DFT results

Formula & Space group & Functional & E$_{form}$ [eV per atom] \\
\hline
Sr6AsP2At3 & C2/m & PET-MAD-S 1.6 (machine-learned potential) & -1.6 \\
Al$_{16}$Ir$_{7}$Ti$_{6}$ & No. 225 & HSE06 hybrid DFT & -0.9 \\